Calculated properties

Task: estimate the r2SCAN+rVV10 result for the band of the C-C stretch of CH bonded to two C (mixed with the skeletal bend at CH bonded to two C; bend of CH bonded to two C; the 4th highest in wavenumber of 4 such; one mode per cell) at the reacting site after the step O-H* + SiPh(OMe)3 → O-SiPh(OMe)2* + MeOH on low-cristobalite SiO₂(101) (single-silanol coverage: 4.9 nm⁻²) (slab model with a cell area of 1.6 nm²) (remark: not checked against measurements; the product may have lower forms).
Answer: surface-normal component of the infrared intensity per cell 0.3 km/mol